Calculated properties

Cs4CdPb3Br12 (Im-3m), -1.2% biaxial strain in the (001) plane by DFT (r2SCAN) (remark: doubtful) => hole mass (harmonic mean over directions) 0.311 m_e